formula & space group & case & functional & remark & result \\
\hline
tetragonal Ga2SiTe & I-42d & - & HSE06+D3 & - & volume 24.9 Å^3/atom \\
orthorhombic PbRb2O3 & Pnma & - & r2SCAN meta-GGA & - & net magnetic moment μ 0.00 μ_B/atom \\
trigonal NbGa3Ra3Si2O14 & P321 & - & r2SCAN meta-GGA & - & calculated density 6.13 g/cm^3; energy relative to competing phases -15 meV/atom; E_coh 5.80 eV/atom \\
tetragonal PdZrHf & P4/nmm & - & DFT (PBEsol) & - & enthalpy of formation -0.47 eV/atom \\
rhombohedral ScMnCoSbO6 & R3 & - & HSE06 hybrid DFT & - & calculated bandgap energy 3.25 eV \\
SmThGe2 & Cmcm & - & r2SCAN meta-GGA & - & total density of states (TDOS) at E_F 0.39 per eV per atom \\
hexagonal Ga2S3 & P63cm & - & r2SCAN+rVV10 & - & shear modulus μ 14 GPa; Young's modulus 35 GPa \\
orthorhombic Ag2SbAsO6 & Imma & - & r2SCAN meta-GGA & - & net magnetic moment μ 0.00 μ_B/atom \\
cubic Li2NaSb (210) & Fm-3m & - & r2SCAN+rVV10 & - & surface energy σ 0.72 J/m² \\
Co6GeSi & P4/mmm & - & r2SCAN meta-GGA & - & volume 11.0 Å^3/atom \\
Ag6CuMn5F36 & P-1 & - & r2SCAN+U & - & shear modulus μ 14 GPa; Young's modulus 36 GPa \\
hexagonal Lu2C3N6 & P6322 & - & r2SCAN meta-GGA & - & net magnetic moment μ 0.00 μ_B/atom \\
hexagonal Nb3CsSb5 & P6/mmm & - & r2SCAN+rVV10 & - & volume 29.4 Å^3/atom \\
BeSi3As2 & I-4m2 & (116) surface & r2SCAN meta-GGA & - & surface energy σ 1.22 J/m² \\
tetragonal Rh2Ni4FeMn & P4/mmm & - & r2SCAN meta-GGA & - & incompressibility 202 GPa \\
orthorhombic Sn2Pt3 & Cmcm & compare: mixture & PBEsol against the same mixture relaxed again & - & PBEsol energy relative to the mixture of competing phases 40 meV/atom \\
orthorhombic GaMoTaB3 & Cmcm & - & r2SCAN meta-GGA & - & volume 10.4 Å^3/atom \\
orthorhombic SnHgCu2Te4 & Pmn21 & - & r2SCAN+rVV10 & - & volume 29.7 Å^3/atom \\
AgMg2AlS4 & I-4 & P on S's site & the study of a defect (r2SCAN, against HSE06's band edges, with one trapped carrier's self-interaction removed) & - & defect formation energy for a midgap Fermi level, minimized over the allowed atomic chemical potentials 1.84 eV \\
zinc-blende MnSe & F-43m & - & HSE06 hybrid DFT & - & maximum local magnetic moment 4.40 μ_B; saturation magnetisation μ_0M_s 0.00 T; energy advantage of parallel spin alignment over the best alternative arrangement -83 meV per magnetic atom \\
cubic PdBaAs & P213 & - & r2SCAN meta-GGA & - & net magnetic moment μ 0.00 μ_B/atom \\
tetragonal BiCaO2Cl (100) & I4mm & - & r2SCAN+rVV10 & - & surface energy σ 1.04 J/m² \\
orthorhombic TaCu7LaBa16Te7O48 & Cmmm & - & r2SCAN meta-GGA & - & calculated density 6.85 g/cm^3; energy relative to competing phases 27 meV/atom; E_coh 4.96 eV/atom \\
monoclinic V3CuO9 & C2/c & - & r2SCAN meta-GGA & - & incompressibility 44 GPa \\
orthorhombic Pb2GeO6 & Pbcn & - & HSE06 hybrid DFT & - & calculated bandgap energy 0.69 eV \\
monoclinic Zr2Cr2SiO12 & C2/c & - & r2SCAN meta-GGA & - & incompressibility 46 GPa \\
triclinic MnFeTiSb2P6O24 & P1 & - & r2SCAN+U & - & shear modulus μ 41 GPa; Young's modulus 102 GPa \\
monoclinic V2HfO6 & C2/m & - & HSE06 hybrid DFT & - & calculated bandgap energy 2.77 eV \\
monoclinic AlMoP3O12 & P21/c & - & HSE06 hybrid DFT & - & calculated minimum direct band gap 2.84 eV \\
tetragonal CdBaO (110) & P4/nmm & - & r2SCAN meta-GGA & on (110), N next to Ba, H to O & r2SCAN energy of NH3 fragments coadsorbed on neighboring sites -0.26 eV \\
Mg5PtV12O36 & P-1 & - & r2SCAN, of the electrons alone, at long wavelengths & - & refractive index (RI) 2.337; optical birefringence 0.277 \\
TaMo5N9 & Cm & - & r2SCAN meta-GGA & - & net magnetic moment μ 0.00 μ_B/atom \\